Computed values

We ran r2SCAN on Ta on Al's site in AlSb (F-43m) (neutral, 2 unpaired electrons) and found that its Ta-Sb bond length (4 nearest Sb atoms) is 2.74 Å and its k_stretch(Ta–Sb) for the 4 nearest Sb atoms is 7.4 eV/Å².